Computed values

amorphous LaAlO3, reaction La-O + CH3OH → La-OCH3 + H-O of one molecule with one La-O bond, mean over 3 typical bonds by r2SCAN on r2SCAN+rVV10 geometries (remark: the same calculation in r2SCAN+rVV10 missed its lab check on reaction energies; a learned potential made the glass; the search is unsure in glasses with a metal; many such bonds gave no path; at some sites the attacked bond doesn't fully break; at some sites it includes a lasting rearrangement of the glass) → E(product) − E(empty glass) − E(free molecule) 2.07 eV